DFT results

crystal	symmetry	system	functional	remark	net spin on all the N atoms [electrons]	net spin on all the Rh atoms [electrons]	net spin on all the Si atoms [electrons]
beta-Si3N4	P63/m	interstitial Rh, charge -2, spin 1/2, about C3h symmetry	hybrid DFT (HSE06)	this charge is never the stable one	0.49	0.26	0.25